Computed values

compound & case & method & remark & result \\
\hline
(101)-oriented alpha-cristobalite SiO₂ with 4.9 Q3 Si-OH surface sites per nm² & band of the antisymmetric C-H stretch of CH3 bonded to Hf (2 modes per cell) at the reacting site after the step O-H* + HfCp2Me2 → O-Hf(C5H5)2Me* + CH4, lateral cell size 1.6 nm² & rev-vdW-DF2 & not checked against measurements; the product may have lower forms & infrared band strength per cell for out-of-plane polarisation 11 km/mol \\
β-Si₃N₄(0001) with surface densities of 6.0 nm⁻² for NH₂ and 6.0 nm⁻² for NH & band of the wag of NH2 bonded to Hf and Si (one mode per cell) at the reacting site after the step N-Hf(NH2)(NMe2)2* + NH3 → N-Hf(NH2)2(NMe2)* + HNMe2 (earlier: Hf(NMe2)4 binds at N-H and loses NMe2 as HNMe2, then NH3 replaces the grafted group's NMe2 with NH2, releasing HNMe2), lateral cell size 1.5 nm² & PBEsol & not checked against measurements; another conformer than in r2SCAN+rVV10; the product may have lower forms; rough, from few k-points & in-plane IR intensity per cell (x + y) 210 km/mol \\
otherwise H-passivated (110) surface of Si & band of the Ge-Cl stretch of Cl bonded to Ge (one mode per cell) at the reacting site after the step SiHCl3(g) → SiHCl2* + Cl* (at two bonded surface atoms (bare Ge and bare Ge)), lateral cell size 1.3 nm² & PBEsol & not checked against measurements; the product may have lower forms; rough, from few k-points & in-plane IR intensity per cell (x + y) 47 km/mol \\
Ru(0001) (clean) & band of the antisymmetric deformation of CH3 bonded to two Ru (the lower in wavenumber of 2 such; one mode per cell) at the reacting site after the step AlMe3 → AlMe2* + Me*, lateral cell size 1.0 nm² & r²SCAN+rVV10 & not checked against measurements; the product may have lower forms & infrared band strength per cell for out-of-plane polarisation 0.0 km/mol \\
Ir(111) (clean) & band of the rock of CH3 bonded to Si (mixed with the antisymmetric Si-C stretch of CH3 bonded to Si; the 2nd highest in wavenumber of 3 such; 2 modes per cell) at the reacting site before the step Cl* + SiMe3* → SiMe3Cl (earlier: SiMe3Cl dissociates at its bond to Cl), lateral cell size 1.0 nm² & r²SCAN+rVV10 & not checked against measurements & infrared band strength per cell for out-of-plane polarisation 0.0 km/mol \\
hydroxylated α-Al₂O₃(0001) (15.3 bridging OH/nm²) & band of the wag of CH2 bonded to C and Ru (mixed with the bend of OH bonded to two Al; 2 modes per cell) at the reacting site after the step Ru(dmbd)(CO)3 → Ru(dmbd)(CO)2* + CO (dmbd = 2,3-dimethylbutadiene), lateral cell size 1.4 nm² & rev-vdW-DF2 & not checked against measurements; the product may have lower forms & infrared band strength per cell for out-of-plane polarisation 11 km/mol \\
(001) facet of monoclinic HfO₂ hydroxylated to 7.6 bridging OH sites per nm² & band of the bend of OH bonded to two Hf (the highest in wavenumber of 3 such; one mode per cell) at the reacting site after the step O-H* + O-MoO2Cl* → (O)2MoO2* + HCl (earlier: MoO2Cl2 binds at O-H and loses Cl as HCl), lateral cell size 1.1 nm² & r²SCAN+rVV10 & not checked against measurements; the product may have lower forms & infrared band strength per cell for out-of-plane polarisation 0.1 km/mol \\
pristine InP(110) & band of the symmetric C-H stretch of CH3 bonded to N (one mode per cell) at the reacting site after the step SiMe3(NMe2) → SiMe3* + NMe2*, lateral cell size 1.5 nm² & PBEsol & not checked against measurements; the product may have lower forms; rough, from few k-points & in-plane IR intensity per cell (x + y) 420 km/mol \\
Mo(110)-(2×1)-O surface, 0.5 ML O in threefold hollows & band of the bend of NH bonded to two Mo and N (the lower in wavenumber of 2 such; one mode per cell) at the reacting site after the step N2H4 → NHNH2* + H* (N2H4 dissociates at a bond to H), lateral cell size 1.1 nm² & rev-vdW-DF2 & not checked against measurements; the product may have lower forms & infrared band strength per cell for out-of-plane polarisation 0.0 km/mol \\